Simulation summary

With DFT (r2SCAN), we obtain for monoclinic Ba<sub>2</sub>Ge<sub>2</sub>Si (space group C2/m) a resistivity–mean free path product along the worst axis of 120 ×10⁻¹⁶ Ω m².